Simulation summary

Q: What does r2SCAN give for Ce2Hf2O5Se2 (space group I4/mmm)?
A: The conduction-band density-of-states effective mass is 1.1 m_e, the electron effective density of states (Nc) at room temperature is 2.8e+19 cm⁻³, the splitting between the lowest CB and the next like-spin CB is 0.05 eV, the ΔE from CBM to opposite-spin CBM is 0.17 eV, the effective hole mass is 4.1 m_e and the valence-band density-of-states effective mass is 2.9 m_e.

Q: What does r2SCAN give for Na2Cd(SeO4)2·2H2O (space group P21/c)?
A: The conduction-band density-of-states effective mass is 0.49 m_e, the electron effective density of states (Nc) at room temperature is 8.6e+18 cm⁻³, the energy difference between the first and second conduction bands is 0.68 eV, the effective hole mass is 3.5 m_e, the valence-band density-of-states effective mass is 3.8 m_e and the effective valence band density of states (300 K) is 1.9e+20 cm⁻³.

Q: What does r²SCAN+rVV10 give for C6H3KN2O4 (space group Cc)?
A: The conduction-band density-of-states effective mass is 2.9 m_e, the electron effective density of states (Nc) at room temperature is 1.2e+20 cm⁻³, the energy difference between the first and second conduction bands is 0.00 eV, the effective hole mass is 9.8 m_e, the valence-band density-of-states effective mass is 12 m_e and the effective valence band density of states (300 K) is 1e+21 cm⁻³.

Task: estimate the r²SCAN+rVV10 result for Tl2NbBr4Cl2 (space group C2/m).
Answer: conduction-band density-of-states effective mass 5.2 m_e, electron effective density of states (Nc) at room temperature 3e+20 cm⁻³, splitting between the lowest CB and the next like-spin CB 0.03 eV, effective hole mass 4.1 m_e, valence-band density-of-states effective mass 6.0 m_e and effective valence band density of states (300 K) 3.6e+20 cm⁻³

Task: estimate the r²SCAN+U result for BaSrCoWO6 (space group R3m).
Answer: conduction-band density-of-states effective mass 1.8 m_e, electron effective density of states (Nc) at room temperature 6.1e+19 cm⁻³, splitting between the lowest CB and the next like-spin CB 0.57 eV, effective hole mass 5.8 m_e, valence-band density-of-states effective mass 10 m_e and effective valence band density of states (300 K) 7.9e+20 cm⁻³

Task: estimate the r2SCAN result for AgBi(CO3)2 (space group C2/c).
Answer: conduction-band density-of-states effective mass 2.6 m_e, electron effective density of states (Nc) at room temperature 1.1e+20 cm⁻³, energy difference between the first and second conduction bands 0.87 eV, effective hole mass 3.8 m_e, valence-band density-of-states effective mass 8.6 m_e and effective valence band density of states (300 K) 6.4e+20 cm⁻³

Task: estimate the r2SCAN result for Sn2Ge2O7 (space group P-1).
Answer: conduction-band density-of-states effective mass 1.8 m_e, electron effective density of states (Nc) at room temperature 6.1e+19 cm⁻³, energy difference between the first and second conduction bands 0.25 eV, effective hole mass 12 m_e, valence-band density-of-states effective mass 11 m_e and effective valence band density of states (300 K) 9.8e+20 cm⁻³

Task: estimate the r²SCAN+U+rVV10 result for Cs2LiMnCl6 (space group C2/m).
Answer: conduction-band density-of-states effective mass 4.5 m_e, electron effective density of states (Nc) at room temperature 2.4e+20 cm⁻³, ΔE from CBM to opposite-spin CBM 2.63 eV, effective hole mass 3.4 m_e, valence-band density-of-states effective mass 3.8 m_e and effective valence band density of states (300 K) 1.8e+20 cm⁻³

Q: What does r²SCAN+rVV10 give for Na2CdPdCl6 (space group P1)?
A: The conduction-band density-of-states effective mass is 8.0 m_e, the electron effective density of states (Nc) at room temperature is 5.7e+20 cm⁻³, the energy difference between the first and second conduction bands is 2.60 eV, the effective hole mass is 3.0 m_e, the valence-band density-of-states effective mass is 3.2 m_e and the effective valence band density of states (300 K) is 1.4e+20 cm⁻³.

Q: What does r²SCAN+U give for LiNiOF2 (space group P21/c)?
A: The conduction-band density-of-states effective mass is 5.1 m_e, the electron effective density of states (Nc) at room temperature is 2.9e+20 cm⁻³, the splitting between the lowest CB and the next like-spin CB is 0.08 eV, the effective hole mass is 6.5 m_e, the valence-band density-of-states effective mass is 9.5 m_e and the effective valence band density of states (300 K) is 7.3e+20 cm⁻³.

Q: What does r²SCAN+rVV10 give for Cs2AgCmBr6 (space group Fm-3m)?
A: The conduction-band density-of-states effective mass is 22 m_e, the electron effective density of states (Nc) at room temperature is 2.5e+21 cm⁻³, the splitting between the lowest CB and the next like-spin CB is 0.12 eV, the effective hole mass is 0.64 m_e, the valence-band density-of-states effective mass is 2.0 m_e and the effective valence band density of states (300 K) is 7.2e+19 cm⁻³.

Task: estimate the r²SCAN+rVV10 result for K3Pu2SbTe6 (space group C2/m).
Answer: conduction-band density-of-states effective mass 9.5 m_e, electron effective density of states (Nc) at room temperature 7.3e+20 cm⁻³, splitting between the lowest CB and the next like-spin CB 0.04 eV, effective hole mass 4.1 m_e, valence-band density-of-states effective mass 3.2 m_e and effective valence band density of states (300 K) 1.5e+20 cm⁻³